Calculated properties

| crystal | space group | case | theory | remark | electron work function [eV] |
|---|---|---|---|---|---|
| La6RhCo2 | P-31m | (11-20) surface, 10.4 Å film | HISS | - | 2.6 |
| Ti3Ag | P4/nmm | (100) surface, 7.2 Å film | HSE06 | doubtful: the cells may differ in a second way, such as a distortion that only some of them made, so their differences needn't come from the stated change | 3.5 |
| LaZnSi | P63/mmc, hexagonal | (11-20) surface plane, 8.3 Å film | PBEsol | - | 3.5 |
| WPd3 | Pmmn, orthorhombic | (100) surface plane, 9.0 Å film | rev-vdW-DF2 | - | 5.2 |
| Mg2Ru2P | P4/mbm, tetragonal | (100) surface plane, 9.0 Å film | LDA | - | 3.8 |
| SrNbIr | P4/nmm | (100) surface, 11.3 Å film | PBEsol | - | 3.3 |
| Co4Al5Si | C2/m, monoclinic | (010) surface plane, 4.0 Å film | HSE06 | - | 4.5 |
| PdNi5 | P-6m2, hexagonal | (11-20) surface plane, 3.8 Å film | HISS | - | 4.4 |
| Ti2Ta | P6/mmm | (10-11) surface, 6.8 Å film | PBEsol | doubtful: a label or description may not fit the structure that was computed | 4.6 |
| V2CGe | R3m, rhombohedral | (11-20) surface plane, 8.8 Å film | HSE06 | - | 4.0 |
| NbAu2Ag | - | thin (110)-oriented layer, about 8 Å thick | SOGGA | - | 4.5 |
| MgHfAs2 | R-3m, rhombohedral | (10-10) surface plane, 4.4 Å film | r²SCAN | - | 4.6 |
| Mg2Eu | - | thin (10-10)-oriented layer, about 11 Å thick, with Sr for the outermost Eu | HSE06 | - | 2.8 |
| ZrPtGe | Pnma, orthorhombic | (010) surface plane, 7.9 Å film | r²SCAN+D3(BJ)-ATM | - | 4.4 |
| NbWS2Se2 | C2/m | sheet, 1 layer | r²SCAN+SOC | doubtful | 5.8 |
| BaLaAu4 | - | (11-20) film, about 7 Å thick (on the ordered crystal's own axes) | r²SCAN | - | 3.4 |
| MgScPt | P-62m, hexagonal | (10-10) surface plane, 12.3 Å film | r²SCAN | - | 3.4 |
| SnGe2Te3 | P3m1 | sheet, 1 layer | rVV10 | doubtful | 3.9 |
| In2BiTe | Cmcm | (001) surface, 12.3 Å film | WC | - | 4.0 |
| IrCo4 | I4/m, tetragonal | (100) surface plane, 8.4 Å film | r²SCAN | - | 4.4 |
| PtSbAs | P21/c, monoclinic | (100) surface plane, 12.5 Å film | BEEF-vdW | - | 5.0 |
| RhCo4Pt3 | C2/m, monoclinic | (010) surface plane, 6.6 Å film | WC | - | 4.6 |
| LiCeCu2P2 | - | thin (11-20)-oriented layer, about 8 Å thick | BEEF-vdW | - | 3.6 |
| BaMg2AgZn | I4mm, tetragonal | (100) surface plane, 4.6 Å film | rev-vdW-DF2 | - | 3.0 |